{"formula": "beta-Si3N4", "sg": "P63/m", "case": "Ge on Si's site next to a vacancy of Si, charge -1, spin 1/2, about C1 symmetry, nucleus: N with 1 N at 1.48 Å, 1 Si at 1.76 Å and 1 Ge at 1.80 Å, part of the defect, 4.04 Å from the atom with the most spin", "xc": "HSE06 hybrid DFT", "remark": "the sign means little, as η is near 1", "quadrupolar coupling constant CQ for nitrogen-14 [MHz]": -6.86, "electric field gradient asymmetry parameter": 0.93}
{"formula": "clean Si(100)-p(2×2) with buckled dimers", "case": "Cl atom (bonded to Ta; Cl-Ta 2.25 Å; one of 2 alike) of intact adsorbed TaCl5, surface concentration Γ = 0.85 nm⁻²", "xc": "r2SCAN on r2SCAN+rVV10 geometries", "remark": "partly dissociated, with a bond stretched by over 18%; at best metastable, as a reacted form is lower", "ground-state Bader charge of Cl [e]": -0.47}
{"formula": "the reaction WOCl2* → WOCl* + Cl* on Si-terminated tetragonal WSi2(112)", "xc": "harmonic transition-state theory on r2SCAN+rVV10//rev-vdW-DF2", "remark": "the same calculation in rev-vdW-DF2 missed its lab check on barriers", "log10 of the forward rate coefficient in s⁻¹ at 200 °C": 11.6, "log10 of the forward rate coefficient in s⁻¹ at 300 °C": 11.8, "log10 of the forward rate coefficient in s⁻¹ at 400 °C": 12.0, "log10(k_rev/s⁻¹) at 300 °C, per site at unit coverages": 2.4}
{"formula": "substitutional Cl on the O site in amorphous In-Zn-O (In:Zn = 5:1)", "case": "Fermi level at the conduction band edge, reference states ½Cl₂ and ½O₂, oxygen site with original nearest neighbors Zn (1.90 Å) and In (2.09, 2.22 Å)", "xc": "DD-PBE0", "remark": "a learned potential made the glass; not checked against measurements; one site in one model", "defect formation energy, q = +1 [eV]": 0.97}
{"formula": "4H-silicon carbide", "case": "Ta at an interstitial site (Taᵢ)", "xc": "DD-RSH-CAM", "distance between Ta and its nearest neighbor C in the +5 charge state [angstrom]": 2.00, "distance between Ta and its nearest neighbor C in the +4 charge state [angstrom]": 1.95, "distance between Ta and its nearest neighbor C in the +3 charge state [angstrom]": 1.92, "distance between Ta and its nearest neighbor C in the +2 charge state [angstrom]": 2.03, "distance between Ta and its nearest neighbor C in the +1 charge state [angstrom]": 2.11, "distance between Ta and its nearest neighbor C in the 0 charge state [angstrom]": 2.19}
{"formula": "XeF₂ on clean Ni(111)", "case": "coverage 1.20 per nm², reacted: split into Xe (unbound) and 2 × F (on Ni), 2 Xe-F bonds opened", "xc": "rev-vdW-DF2", "shortest bond length between an F atom of the adsorbate and an Ni atom of the surface [angstrom]": 2.03}
{"formula": "pair of neutral Zn and Ru atoms in vacuum", "case": "lowest-energy state found, classical scattering from the repulsive branch, as a function of c.m. collision energy", "xc": "scalar-relativistic Hartree-Fock", "remark": "not checked against measurements", "σMT(E = 100 eV) [Å²]": 4.21, "σMT(E = 300 eV) [Å²]": 2.59, "σMT(E = 1000 eV) [Å²]": 1.42, "σMT(E = 3000 eV) [Å²]": 0.779}
{"formula": "the aqueous equilibrium [HfF(OH)(H2O)5]²⁺ ⇌ [HfF(OH)2(H2O)4]⁺ + H⁺", "xc": "PBE0-D3(BJ)/SMD//B3LYP-D4 with 12 explicit outer waters", "remark": "the same calculation in ωB97M-V/SMD missed its lab check; the method's mean absolute error on like measurements is 2.2 log units", "acid dissociation exponent at 25 °C": 3.4}
{"formula": "oxygen vacancy near the a-Al₂O₃/a-InGaZn₄O₇ interface", "case": "6.4 Å deep in the a-InGaZn₄O₇ layer measured from interface 1, bonded to 1 Ga, 1 In and 2 Zn", "xc": "HISS", "remark": "one site in one model; a metastable level in HSE06; the same calculation in HSE06 missed its lab check", "thermodynamic charge-state transition energy (+1/0) measured from the valence band top of amorphous InGaZn₄O₇ [eV]": 2.29}
{"formula": "I atom loss from gaseous SbI₃ to form SbI₂", "xc": "PBE0-D3(BJ)//ωB97X-D3(BJ)", "remark": "not checked against measurements", "bond dissociation energy (BDE) at 0 K [eV]": 2.10}
{"formula": "Ge-doped polar orthorhombic ZrO₂ (Pca2₁) with Ge on 6.25% of cation sites", "case": "Zr₃₀Ge₂O₆₄ SQS (one configuration), (001) film strained biaxially by -3%, collective polarization reversal, o-t-o path", "xc": "r2SCAN meta-GGA", "remark": "the same calculation in r2SCAN+rVV10 missed its lab check; real films switch at far lower fields", "theoretical intrinsic coercivity from the steepest slope of the polarization-reversal path, forward [MV/cm]": 8.8, "intrinsic coercive field from max. dE/dP along the path, backward switching [MV/cm]": 9.0}
{"formula": "cubic tantalum", "sg": "Im3̄m, no. 229", "case": "under (123)[111̄] shear, all other stress components relaxed", "xc": "DFT (PBEsol)", "true shear stress at a shear strain of 21% [GPa]": 9.69, "true shear stress at a shear strain of 23.6% [GPa]": 10.1, "true shear stress at a shear strain of 24.5% [GPa]": 10.1, "true shear stress at a shear strain of 25.4% [GPa]": 9.93, "true shear stress at a shear strain of 26.2% [GPa]": 9.45}
{"formula": "solution-phase reaction Si(OH)₂(CH₃)₂ + H₃PO₄ → Si(OH)(CH₃)₂(OP(O)(OH)₂) + H₂O (solvent: water)", "case": "un-ionized molecules at 1 M in pure water, without explicit solvation", "xc": "ωB97M-V/SMD//B3LYP-D4", "remark": "checked against only a few measurements", "free-energy change ΔG from reactants to products at 25 °C [kJ mol⁻¹]": -2.1, "ΔrE (electronic) [kJ mol⁻¹]": -22.5}
{"formula": "clean Mo(110)", "case": "C atom (in C2H5N; bonded to 2 H and N, and to 3 Mo of the surface) of the adsorbed product of the step NMe2* → MeN=CH2* + H* (earlier: NMe2 is adsorbed alone), surface concentration Γ = 0.89 nm⁻²", "xc": "RPBE ΔSCF on r2SCAN+rVV10 geometries", "remark": "its lab check passed, but had no case like this; the product may have lower forms", "binding energy of the C 1s photoemission line (zero at the Fermi level, calibrated using one measured line) [eV]": 284.95}
{"formula": "zinc-blende ZnTe", "case": "O-for-Te substitution (OTe)", "xc": "r2SCAN+rVV10 with HSE06 band edges", "remark": "a charge may not be stable", "zero-phonon line (ZPL) for hole capture at q = -1 [eV]": 1.73, "Franck-Condon shift dFC for capture of a hole by a center of charge -1 [eV]": 0.23, "average phonon energy ⟨ħω⟩ for hole trapping at a defect of charge -1 [meV]": 15, "classical hole capture barrier (q = -1) [eV]": 2.49, "luminescence band width at 300 K for capture of a hole by the defect with charge -1 [eV]": 0.26}
{"formula": "Sc-terminated ScSi(010) with one Sc atom in the surface plane replaced by W", "case": "axes c < a < b", "xc": "r2SCAN+rVV10 on rescaled rev-vdW-DF2 geometries", "remark": "the same calculation in rev-vdW-DF2 missed its lab check on pure metals", "substitutional energy of W at the Sc site (μ_W and μ_Sc from the pure solids) [eV]": 2.73}
{"formula": "gas-phase dissociative ionization e⁻ + ZrCpH3 → ZrH3 + Cp⁺ + 2 e⁻", "xc": "CCSD(T)//ωB97X-D3(BJ)", "remark": "not checked against measurements", "0 K thermochemical threshold energy [eV]": 13.21}
{"formula": "gaseous MgCl(NHtBu)", "xc": "PBE0-D3(BJ)", "central-atom-to-ligand Mg-Cl distance [angstrom]": 2.187, "central-atom-to-ligand Mg-N distance [angstrom]": 1.884, "intrinsic atomic orbital partial charge on the central magnesium [e]": 1.60, "net Bader charge on the Mg center [e]": 1.69}
{"formula": "monoclinic P21/c phase of HfO₂ with 6.25 cat.% Al, a compensating O-vacancy site fraction of 1.56% and an uncompensated one of 3.12%", "case": "stress-free, Hf₃₀Al₂O₆₁ SQS supercell, one configuration", "xc": "r2SCAN meta-GGA", "remark": "not checked against measurements", "short lattice constant of the pseudocubic cell [angstrom]": 5.110, "intermediate pseudocubic lattice parameter [angstrom]": 5.138, "max(apc, bpc, cpc) [angstrom]": 5.278}
{"formula": "electron-attachment-induced fragmentation of vapor-phase GaCl₂(AsH₃) into GaCl(AsH₃)⁻ and neutral Cl", "xc": "ωB97M-V//ωB97X-D3(BJ)", "remark": "not checked against measurements", "0 K thermochemical threshold energy [eV]": 1.97}
{"formula": "ClF₃ adsorbed on the Ru(0001)(2×2)-O surface with O in hcp hollows at 1/4 ML", "case": "adsorbed without dissociation, 0.99/nm²", "xc": "r2SCAN+rVV10", "remark": "not checked against measurements; partly dissociated, with a bond stretched by over 18%; at best metastable, as a reacted form is lower in r2SCAN+rVV10", "E_slab+ads − E_slab − E_ads,free [eV]": -1.16}
{"formula": "otherwise H-passivated Ge(001)-2×1 surface", "case": "reaction H2S(g) → SH* + H* (dissociative adsorption) at the two atoms of one dimer (bare Ge and bare Ge), lateral cell area of 2.56 nm²", "xc": "HSE06-D3(BJ)//r2SCAN+rVV10 with a ωB97M-V cluster correction", "remark": "not checked against measurements", "adsorption energy before reaction, E(adsorbed) − E(separated) [eV]": -0.70, "overall reaction energy, from the separated reactants to the product [eV]": -1.92}
{"formula": "α-alumina", "sg": "R3̄c, no. 167", "case": "As-for-Al substitution (AsAl), charge 0, atom: As with 6 O at 2.03 to 2.14 Å, part of the defect", "xc": "PBEsol ΔSCF on r2SCAN geometries", "remark": "such values missed their lab check", "As 3d XPS chemical shift vs. As on the Al site (q = +2) [eV]": -2.57}
{"formula": "amorphous multicomponent oxide with In, Ga and Zn cations in a mole ratio of 4:2:3", "case": "Zn atom (with a share of the trapped electrons; neighbours O at 1.93, 2.00 and 2.08 Å; nearest metal In at 2.52 Å; 1.8 Å from the defect) at an O vacancy holding one H (charge -1; as H on metal; the missing O was bonded to 1 In, 1 Ga and 1 Zn; nearest metals Zn at 1.8 Å, In at 1.8 Å, In at 2.8 Å, In at 2.9 Å and Ga at 3.1 Å)", "xc": "r2SCAN meta-GGA", "remark": "such values missed their lab check; a learned potential made the glass; metals trap two of the electrons, and in HSE06 such forms are almost never as stable as charge +1", "C_Q (e²qQ/h) of ⁶⁷Zn [MHz]": 15.9, "quadrupolar asymmetry parameter ηQ": 0.49}
{"formula": "amorphous InGaZnO4", "case": "O atom (bonded to 1 In, 1 Ga and 2 Zn; 3.08 Å from the defect) at an O vacancy (charge 0; the missing O was bonded to 2 In, 1 Ga and 1 Zn; nearest metals In at 1.8 Å, Zn at 1.9 Å, Ga at 2.2 Å, In at 2.7 Å and Zn at 3.2 Å)", "xc": "LAK on r2SCAN geometries", "remark": "such values missed their lab check; a learned potential made the glass; the sign means little, as η is near 1", "¹⁷O C_Q [MHz]": -2.09}
{"formula": "SiN:H (amorphous, H content 20 at.%, model Si₄₄N₆₂H₂₆)", "case": "one NO molecule, at the bottleneck in one periodic cell, closest contact 1.99 Å between N of the gas and Si of the glass, opening centred 0.99 Å from the nearest atom of the undisturbed structure", "xc": "transition-state theory on r2SCAN+rVV10", "remark": "not checked against measurements; the glass is a bond-switching model; the search can miss sites where the gas takes an electron or reacts; for the intact gas, which may also react with the glass; the gas reacts beyond the saddle; the gas is partly an ion, which semilocal DFT favours; some of the gas's spin passes to the glass; uncertain by an order of magnitude or more; a real film may be far more permeable", "log10 of that cell's dilute-gas permeability in mol/(m s Pa) at 25 °C": -82.2, "log10 of that cell's dilute-gas permeability in mol/(m s Pa) at 200 °C": -57.9, "log10 of that cell's dilute-gas permeability in mol/(m s Pa) at 400 °C": -45.5}
{"formula": "TiO₂ anatase", "case": "(001) film coherently strained by -0.5% in plane, I41/amd, undistorted anatase frame with a ≤ b, monodomain at 0 K and fixed strain", "xc": "DFT (PBEsol)", "remark": "the same calculation in r2SCAN+rVV10 missed its lab check", "average static dielectric constant": 47.4, "through-thickness static relative permittivity": 29.6, "εs along a": 56.2, "static permittivity in the b direction": 56.2, "c-axis static dielectric constant": 29.6}
{"formula": "rock-salt titanium nitride", "sg": "Fm3̄m, no. 225", "xc": "RPBE//rev-vdW-DF2", "remark": "not checked against measurements", "formation enthalpy [eV per atom]": -1.52, "experiment": "formation enthalpy -336.4 kJ/mol (298 K)"}
{"formula": "InP (F-43m) with 6.25% of the In atoms replaced by Cd (1.2×10²¹ cm⁻³)", "case": "periodically repeated neutral impurity, at the pure host's r2SCAN+rVV10 lattice constants, SOC not included", "xc": "TASK on r2SCAN geometries", "remark": "not checked against measurements", "free-hole count per dopant": 1}
{"formula": "silica", "case": "oxygen recoil atom, α-quartz form, 0 K, 180-atom system, one knock-on event transferring 15.7 eV in the [0.1 0.09 -0.19 1] direction to an atom with 2 bonded Si neighbours, aimed 54° away from one, initial line of flight missing the Si site 1.0 Å ahead by 1.3 Å", "xc": "r2SCAN molecular dynamics", "time to peak potential energy [fs]": 44.4, "distance of the primary knock-on atom (PKA) from its initial position when the potential energy is highest [angstrom]": 2.58, "d_min(O–O) reached in the cell [angstrom]": 1.37, "d_min(O–Si) reached in the cell [angstrom]": 1.39, "d_min(Si–Si) reached in the cell [angstrom]": 2.26}
{"formula": "polar Pca2₁ Hf₀.₅Zr₀.₅O₂ containing Lu on 6.25% of cation sites together with compensating O-site vacancies on 1.56% of O sites", "case": "(111) film, +2% epitaxial strain, one Hf₁₅Zr₁₅Lu₂O₆₃ SQS supercell", "xc": "r2SCAN+rVV10", "crystallographic density [g cm⁻³]": 8.127, "effective frequency of the polar phonons [cm^-1]": 279}
{"formula": "wurtzite AlN doped with 16.7% B on the cation sites", "case": "ε = -2% (biaxial), (0001) film, Al₄₀B₈N₄₈ SQS supercell, collective wurtzite-to-wurtzite inversion via the layered-hexagonal geometry", "xc": "DFT-LDA", "½ΔP on switching, c-axis component [μC/cm²]": 154.6}